GGA-PBEsol gives Co3SbN in Fd-3m a calculated Eg of 0.0 eV.

r²SCAN predicts that KMoF4 in Immm has a density ρ of 3.58 g/cm³, a decomposition energy (negative if stable) of -35 meV atom⁻¹ and an atomization energy per atom of 4.48 eV per atom.

r²SCAN predicts that Li2Y2Co15 in C2/m has a max. atomic moment of 2.00 μB, a magnetization of 1.17 T, an unsigned degree of spin polarisation at EF of 59 % and an E(lowest non-FM order) − E(FM) of 42 meV per magnetic atom.

r²SCAN gives Ti4MnSi3 in I4/mcm a density ρ of 4.73 g/cm³, a decomposition energy (negative if stable) of 12 meV atom⁻¹, an atomization energy per atom of 5.24 eV per atom and a total DOS at the Fermi energy of 0.62 per eV per atom.

a study of an altermagnet's splitting in HSE06 (with r²SCAN's k-mesh correction) gives CuMnFeTe3 in Cc (remark: from a coarse k-mesh) an average altermagnetic splitting ⟨ΔE⟩ from HSE06 of 0.064 eV.

Experiment gives PbSO3 (P21/m) a density of 6.456 g/cm³ (scotlandite, calculated from X-ray cell). r²SCAN+rVV10 gives PbSO3 in P21/m a density ρ of 6.62 g/cm³, a decomposition energy (negative if stable) of 100 meV atom⁻¹ and an atomization energy per atom of 4.39 eV per atom.

r²SCAN predicts that LiCrTcO4 in Imm2 has a formation energy from the elements of -2.1 eV per atom.

r²SCAN+U predicts that Li4Mo5O10 in C2 has a calculated smallest valence-to-conduction band separation at the same k-point of 1.20 eV.

a fit to the RPA's screening (on r²SCAN's bands) gives LiGa2IBr6 in P2_1 an inverse screening length μ of 1.13 Å⁻¹.

r²SCAN predicts that YCuAl3 in I4mm has a calculated Eg of 0.0 eV.

LDA predicts that SrPb2(PF6)F5 in P1 has a volume per atom of 14 Å³ per atom.

GGA-PBE predicts that Ta3GeC in I4/mcm has a magnetic moment of 0.0 μ_B/atom.

r²SCAN predicts that URuB in Pnma has a volume per atom of 15 Å³ per atom.

r²SCAN+U gives HeMnF3 in I4/mcm a max. atomic moment of 3.32 μB, a magnetization of 0.80 T, an unsigned degree of spin polarisation at EF of 100 % and an E(lowest non-FM order) − E(FM) of 13.4 meV per magnetic atom.

r²SCAN gives KPtO(BO3) in P2_1/m a density ρ of 5.71 g/cm³, a decomposition energy (negative if stable) of 75 meV atom⁻¹ and an atomization energy per atom of 5.03 eV per atom.

r²SCAN+U predicts that Na2Ta2V2O11 in R-3m has a formation energy from the elements of -2.7 eV per atom.

r²SCAN gives Fe3ThN4 in I-42m (remark: the magnetic order is undecided) a magnetic moment of 0.1 μ_B/atom.

GGA-PBE predicts that Ba4Al2O7 in R-3m has a density ρ of 4.33 g/cm³ and an atomization energy per atom of 5.41 eV per atom.

GGA-PBE predicts that K3TeBr2 in P-62m has a magnetic moment of 0.0 μ_B/atom.

GGA-PBE predicts that Zr5Pt3 in P63/mcm has a volume per atom of 20 Å³ per atom.

r²SCAN+rVV10 gives Re3Se2Br5 in R3 a density ρ of 6.24 g/cm³, a decomposition energy (negative if stable) of 48 meV atom⁻¹ and an atomization energy per atom of 4.15 eV per atom.

r²SCAN predicts that Li2CuN in P6/mmm has a magnetic moment of 0.0 μ_B/atom.

r²SCAN predicts that KLiF2 in P41212 has a density ρ of 2.45 g/cm³ and an atomization energy per atom of 4.04 eV per atom.

r²SCANh gives CuGaGe2N4 in I-4 a calculated Eg of 1.4 eV.

HSE gives Ca2Bi4O7I2 in Cmm2 a calculated smallest valence-to-conduction band separation at the same k-point of 2.31 eV.

GGA-PBE gives Cs2TlAlF6 in Fm-3m a formation energy from the elements of -2.9 eV per atom.

r²SCAN gives NdGdO3 in Cmc2_1 (remark: 4f moments left out) a max. atomic moment of 6.85 μB, a magnetization of 0.00 T and an E(lowest non-FM order) − E(FM) of -2 meV per magnetic atom.

HSE gives Rb2UPoO6 in Fm-3m a calculated smallest valence-to-conduction band separation at the same k-point of 3.04 eV.

r²SCAN gives Ag3Pd5O12 in Immm a formation energy from the elements of -0.4 eV per atom.

r²SCAN predicts that RuOF3 in Immm has a density ρ of 4.10 g/cm³ and an atomization energy per atom of 4.02 eV per atom.

r²SCAN predicts that AgAl5S8 in F-43m has a formation energy from the elements of -1.1 eV per atom.

r²SCANh gives CaCuO2Br in Cmmm a formation energy from the elements of -1.7 eV per atom.